Calculated properties

| compound | theory | formation energy [eV per atom] |
|---|---|---|
| 12R-Cs2NaCrF6 | r2SCAN+rVV10 | -3.20 |